Simulation summary

PF3 on the (0001) surface of cobalt by rev-vdW-DF2 -> shortest P–Co bond length between adsorbate and surface 2.06 Å, adsorbate F–P bond length 1.59 Å